Simulation summary

| crystal | space group | system | functional | remark | result |
|---|---|---|---|---|---|
| (0 0 1) PdAu3In2 surface | C2/m | thickness t = 8.9 Å | PBEsol | - | surface energy per unit area 0.80 J/m^2 |
| Sb4Te3 | C2/m | I_{Te} center (site 2 of 3), substituted fraction x = 1/18 | PET-OMAD-S+D3(BJ) (machine-learned potential) | - | substitution energy -0.30 eV |
| Ta3Ru | Pm-3n | V_{Ta}^{0} center, supercell size: 32 atoms, chemical potential limit: Ta-rich | HSE06 | doubtful: it includes the strain energy of another functional's geometry | E_f 4.11 eV |
| (0 1 0) Sr2PdO4 surface | Pbam | thickness t = 9.8 Å | HSE06 | - | surface energy per unit area 1.52 J/m^2 |
| (1 0 0) perovskite calcium metaplumbate surface | - | thickness t = 11.8 Å | LDA | - | electron affinity (EA) 5.72 eV |
| GaGeSb | P-3m1 | Si_{Ge} center, substituted fraction x = 1/8 | r²SCAN+SOC | - | substitution energy 0.19 eV |
| (1 0 0) LaTaGe surface | P4/nmm | thickness t = 8.1 Å | PBEsol | - | DOS near EF (about ±0.2 eV) 0.892 states/eV per atom |
| Heusler MnFe2Si | - | Cr_{Si} center, substituted fraction x = 1/8 | r2SCAN | doubtful | DOS near EF (about ±0.4 eV) 0.644 states/eV per atom; DOS spin polarization near EF 77.41 %; net μ_spin per cell 26 Bohr magnetons; maximum local spin moment 3.068 Bohr magnetons |
| AgHg2BS4 | Pmn21 | Se_{S} center (site 3 of 3), substituted fraction x = 1/16 | PBEsol | - | substitution energy 0.22 eV |
| Cu2ZnSiS4 | Pmn21 | As substituting for S (site 1 of 3), 1 in 16 | r²SCAN+D3(BJ)-ATM | - | net μ_spin per cell 0.981 Bohr magnetons; maximum local spin moment 0.177 Bohr magnetons |
| Ba3SrAg | Pm-3m | Pd substituting for Ag, 14.3% Pd | r2SCAN | - | a 6.575 Å; average of the 6 shortest interatomic distances from the doping site 3.171 Å; atomic volume change ΔΩ/Ω0 -1.370 % |
| MgCdZn2Te4 | I-4 | Cd_{Zn}^{0} center (site 1 of 2), 40-atom cell, chemical potentials of the pure elements | PBEsol | - | E_f 0.07 eV |
| Ag3Zn2Al6 | R-3m | Sn_{Al} center (next to 9 Al and 3 Zn), substituted fraction x = 1/24 | r²SCAN+D3(BJ)-ATM | - | DOS near EF (about ±0.4 eV) 0.312 states/eV per atom |
| V2MoCr | Fm-3m | - | LDA | - | DOS near EF (about ±0.2 eV) 0.803 states/eV per atom; average vF 5.362 10⁵ m/s |
| InAl4AsSb4 | R3m | neutral Al-on-As antisite, 70-atom cell, from the pure elements | r²SCAN+D3(BJ) | doubtful: it includes the strain energy of another functional's geometry | E_f 2.77 eV |
| (0 0 1) hafnium monoboride surface | Cmcm | thickness t = 11.2 Å | optB88-vdW | - | work function Φ 3.54 eV |